DFT results

PBEsol ΔSCF on r²SCAN+rVV10 geometries run on hydroxylated α-Al₂O₃(0001) slab carrying 15.3 bridging OH groups per square nanometer of surface, Ti atom (bonded to 4 O, and to O of the surface) of intact adsorbed Ti(OiPr)4, adsorbed at an areal density of 0.73/nm² (remark: not checked against measurements; less sure, as electrons probably drifted into a level that the hole pulls down; less sure for a transition metal in a compound) finished: core-level Ti 2p3/2 binding-energy shift (relative to Ti bonded to 4 O in gaseous Ti(OiPr)4) = -0.33 eV
PBEsol ΔSCF on r²SCAN+rVV10 geometries run on bare TiN(100), surface Ti atom (bonded to 5 N, and to N of the adsorbate; 0.1 Å below the adsorbate-free surface's top heavy atom; one of 2 alike) beside the adsorbed product of the step Hf(NEtMe)4 → Hf(NEtMe)3* + NEtMe*, coverage 0.86 per nm² (remark: its lab check passed, but had no case like this; the product may have lower forms) finished: binding energy offset of the titanium 2p3/2 photoemission peak from the substrate's own peak = -0.11 eV
r²SCAN ΔSCF on r²SCAN+rVV10 geometries run on clean (001)-oriented C54 TiSi₂ surface, surface Ti atom (bonded to 8 Si, and to Cl of the adsorbate; 0.1 Å above the adsorbate-free surface's top heavy atom) beside reacted Si2Cl6 (split into Cl2Si2 (on Si and Ti), 3 × Cl (on Ti) and Cl (on Si and Ti)), adsorbed at an areal density of 0.64/nm² (remark: its lab check passed, but had no case like this; the thin slab distorts; the surface is metastable, as it has a lower form; other products may be lower) finished: binding energy offset of the titanium 2p3/2 photoemission peak from the substrate's own peak = 0.83 eV, Ti 2p3/2 XPS shift due to initial-state effects, measured from the substrate's own peak = 1.04 eV, final-state contribution to the Ti 2p3/2 core-level shift relative to the substrate peak = -0.21 eV
HSE06 ΔSCF on r²SCAN+rVV10 geometries run on clean anatase-TiO₂(101) slab, surface Ti atom (bonded to 5 O, and to Cl of the adsorbate; 0.6 Å below the adsorbate-free surface's top heavy atom) beside the adsorbed product of the step MoO2Cl2 → MoO2Cl* + Cl*, adsorbed at an areal density of 0.86/nm² (remark: its lab check passed, but had no case like this; the product may have lower forms; less sure for a transition metal in a compound) finished: binding energy offset of the titanium 2p3/2 photoemission peak from the substrate's own peak = 0.05 eV
PBEsol ΔSCF on r²SCAN+rVV10 geometries run on Ir(111), with a quarter layer of O in fcc hollows (2×2), Ti atom (bonded to 4 Cl, and to O of the surface) of intact adsorbed TiCl4, coverage 0.98 per nm² (remark: not checked against measurements; less sure for a transition metal in a compound) finished: Ti 2p3/2 chemical shift from titanium bonded to 4 Cl in the free TiCl₄ molecule, vacuum-referenced by adding the adsorbate-free surface's work function = -3.24 eV
HSE06 ΔSCF on r²SCAN+rVV10 geometries run on amorphous Ta₂O₅ with 4.7 OH groups/nm², Ti atom (in C6H18N3Ti; bonded to 3 N, and to 3 O of the surface) of the adsorbed product of the step O-H* + Ti(NMe2)4 → O-Ti(NMe2)3* + HNMe2, adsorbed at an areal density of 0.79/nm² (remark: not checked against measurements; one small patch, and a learned potential made the glass; the surface is metastable, as it has a lower form; the product may have lower forms; less sure for a transition metal in a compound) finished: core-level Ti 2p3/2 binding-energy shift (relative to Ti bonded to 4 N in gaseous Ti(NMe2)4) = 0.56 eV
r²SCAN ΔSCF on r²SCAN+rVV10 geometries run on (2×2)-O_hcp/Ru(0001) at θ_O = 0.25, Ti atom (bonded to 4 Cl, and to O and Ru of the surface) of intact adsorbed TiCl4, adsorbed at an areal density of 0.99/nm² (remark: not checked against measurements; partly dissociated, with a bond stretched by over 18%; at best metastable, as a reacted form is lower; a bond of the surface opens; less sure for a transition metal in a compound) finished: Ti 2p3/2 chemical shift from titanium bonded to 4 Cl in the free TiCl₄ molecule, vacuum-referenced by adding the adsorbate-free surface's work function = -4.27 eV, initial-state contribution to ΔCEBE(Ti 2p3/2) w.r.t. Ti bonded to 4 Cl in an isolated TiCl₄ molecule, with the work function φ of the adsorbate-free slab added = -1.07 eV, screening contribution to the Ti 2p3/2 binding energy shift with respect to Ti bound to 4 Cl in gaseous TiCl₄, with the work function of the adsorbate-free surface added = -3.20 eV
PBEsol ΔSCF on r²SCAN+rVV10 geometries run on bare RuAl(110), Ti atom (in Cl3Ti; bonded to 3 Cl, and to Ru and 2 Al of the surface) of reacted TiCl4 (split into Cl3Ti (on Al and Ru) and Cl (on Al and Ru)), coverage 1.00 per nm² (remark: not checked against measurements; other products may be lower; less sure for a transition metal in a compound) finished: Ti 2p3/2 chemical shift from titanium bonded to 4 Cl in the free TiCl₄ molecule, vacuum-referenced by adding the adsorbate-free surface's work function = -5.15 eV
RPBE ΔSCF on r²SCAN+rVV10 geometries run on Cu(111) (clean surface), Ti atom (bonded to 4 Br, and to 3 Cu of the surface) of intact adsorbed TiBr4, adsorbed at an areal density of 1.14/nm² (remark: not checked against measurements; less sure for a transition metal in a compound) finished: Ti 2p3/2 chemical shift from titanium bonded to 4 Br in the free TiBr₄ molecule, vacuum-referenced by adding the adsorbate-free surface's work function = -4.35 eV
r²SCAN ΔSCF on r²SCAN+rVV10 geometries run on Mo(110)-(2×1) with 0.5 ML of O in threefold hollow sites, Ti atom (bonded to 4 Cl, and to 2 O of the surface) of intact adsorbed TiCl4, adsorbed at an areal density of 0.89/nm² (remark: not checked against measurements; partly dissociated, with a bond stretched by over 18%; at best metastable, as a reacted form is lower; less sure for a transition metal in a compound) finished: Ti 2p3/2 chemical shift from titanium bonded to 4 Cl in the free TiCl₄ molecule, vacuum-referenced by adding the adsorbate-free surface's work function = -4.03 eV, initial-state contribution to ΔCEBE(Ti 2p3/2) w.r.t. Ti bonded to 4 Cl in an isolated TiCl₄ molecule, with the work function φ of the adsorbate-free slab added = 0.00 eV, screening contribution to the Ti 2p3/2 binding energy shift with respect to Ti bound to 4 Cl in gaseous TiCl₄, with the work function of the adsorbate-free surface added = -4.03 eV
PBEsol ΔSCF on r²SCAN+rVV10 geometries run on amorphous InGaZnO₄ with 6.9 OH groups/nm², Ti atom (in C6H18N3Ti; bonded to 3 N, and to 2 O of the surface) of the adsorbed product of the step O-H* + Ti(NMe2)4 → O-Ti(NMe2)3* + HNMe2, adsorbed at an areal density of 0.86/nm² (remark: not checked against measurements; one small patch, and a learned potential made the glass; the surface is metastable, as it has a lower form; the product may have lower forms; less sure for a transition metal in a compound) finished: core-level Ti 2p3/2 binding-energy shift (relative to Ti bonded to 4 N in gaseous Ti(NMe2)4) = 0.40 eV